Task: estimate the r²SCAN result for Ni10HfCa in Pmmm, no. 47.
Answer: calculated band gap 0.00 eV

Q: What does r²SCAN give for AgCaGe2 in Pnma, no. 62?
A: The colour CIELAB (L*) is 72, the colour CIELAB (a*) is 2, the colour CIELAB (b*) is -3 and the colour CIELAB (C*) is 4.

Q: What does r²SCAN give for AlIn2Au4Sr2 in I4/mmm, no. 139?
A: The mean Bader charge (Sr) is 1.45 e, the mean Bader charge (Au) is -1.20 e, the mean Bader charge (In) is 0.11 e and the mean Bader charge (Al) is 1.68 e.

Q: What does r2SCAN+rVV10 give for C7H14Cl2N6OS2 in P-1, no. 2?
A: The volume is 10.5 Å³/atom.

Task: estimate the r2SCAN+rVV10 result for AlZnLa3Se7 in P63, no. 173.
Answer: electron density of states mass 2.4 m_e, effective density of conduction states at 300 K 9.1e+19 per cm³, distance to the next conduction band 0.14 eV, hole mass 1.0 m_e, hole density of states mass 1.3 m_e and effective density of valence states at 300 K 3.6e+19 per cm³

Q: What does r2SCAN+rVV10 give for SnGeSe2 in Pmn21, no. 31?
A: The calculated least direct gap with spin-orbit coupling is 1.13 eV.

Q: What does r2SCAN+rVV10 give for Bi2Y3As in P-3m1, no. 164?
A: The mean Bader basin volume (Y) is 16.8 Å³, the mean Bader basin volume (Bi) is 43.0 Å³ and the mean Bader basin volume (As) is 36.0 Å³.

Q: What does r2SCAN+rVV10 give for KRbTe2 in P-62m, no. 189?
A: The mean Bader basin volume (Rb) is 30.6 Å³, the mean Bader basin volume (K) is 25.3 Å³ and the mean Bader basin volume (Te) is 56.3 Å³.

Q: What does r²SCAN give for GaZnPt2Ba in I-4m2, no. 119?
A: The nearest neighbours (Pt–Ga) is 2.57 Å, the nearest neighbours (Pt–Zn) is 2.57 Å and the nearest neighbours (Ba–Pt) is 3.40 Å.

Q: What does r2SCAN+rVV10 give for PdBaAs in P-6m2, no. 187?
A: The resistivity times mean free path along worst axis is 104 ×10⁻¹⁶ Ω m².

Q: What does r2SCAN shifted to the HSE06 gap with spin–orbit coupling give for Ba4PbBr10 in Immm?
A: The refractive index at long wavelengths is 1.90, the electronic permittivity is 3.61, the refractive index at 589 nm is 1.96, the birefringence at long wavelengths is 0.001, the birefringence at 589 nm is 0.001 and the Abbe number is 20.

Task: estimate the r²SCAN result for HfSb in P63/mmc, no. 194.
Answer: quadrupole coupling size (Sb) 25.6 MHz and highest NQR line (Sb) 7.67 MHz

Q: What does r²SCAN give for CsAlSi3O8 in P-1?
A: The mean electron effective mass is 0.48 m_e.

Task: estimate the r2SCAN+rVV10 shifted to the HSE06 gap result for PtRbCsS2 in Imm2, no. 44.
Answer: calculated onset above band gap 0.56 eV, onset of direct absorption at 10 per μm 3.53 eV, direct absorption at 589 nm 0.00 per μm and efficiency of an ideal solar cell 0.5 μm thick by direct absorption 4.1 %

Task: estimate the r2SCAN+rVV10 shifted to the HSE06 gap result for C12H6F6N2O in C2/c, no. 15.
Answer: refractive index at 589 nm (at 28° from a) 1.57, refractive index at 589 nm (along b) 1.70 and refractive index at 589 nm (at 51° from c) 1.82

Task: estimate the r2SCAN+rVV10 result for NpAu2Rb2Te4 in C2/m, no. 12.
Answer: volume 33.8 Å³/atom

Task: estimate the HSE result for N2O4 in P21/c.
Answer: calculated least direct gap 4.28 eV and calculated band gap with spin-orbit coupling 4.21 eV

Task: estimate the r²SCAN result for Fe4ScB2 in Cmmm, no. 65.
Answer: quadrupole coupling size (B) 0.574 MHz and highest NQR line (B) 0.289 MHz

Q: What does r2SCAN shifted to the HSE06 gap give for PuK3Rb2O6 in C2/m, no. 12?
A: The refractive index at 589 nm (at 22° from a) is 1.91, the refractive index at 589 nm (along b) is 1.92 and the refractive index at 589 nm (at 44° from c) is 1.94.

Task: estimate the r²SCAN result for Sc2ZnAl9 in P4/mmm.
Answer: reflectance (450 nm) 69 %, reflectance (550 nm) 71 %, reflectance (633 nm) 72 % and reflectance (650 nm) 71 %

Q: What does r²SCAN give for AgGa5Bi in P4/mmm?
A: The mean Bader charge (Ag) is -0.24 e, the mean Bader charge (Ga) is 0.04 e and the mean Bader charge (Bi) is 0.06 e.

Q: What does r²SCAN give for Sn2GaIn9 in Pmmm, no. 47?
A: The nearest neighbours (In–Ga) is 3.04 Å, the nearest neighbours (In–In) is 3.13 Å and the nearest neighbours (In–Sn) is 3.21 Å.

Task: estimate the r2SCAN+rVV10 result for La6As3TeS2 in C2/m, no. 12.
Answer: colour CIELAB (L*) 57, colour CIELAB (a*) -9, colour CIELAB (b*) -4 and colour CIELAB (C*) 10

Q: What does r2SCAN+U give for TiCr2FeO6 in P1, no. 1?
A: The calculated band gap is 1.53 eV.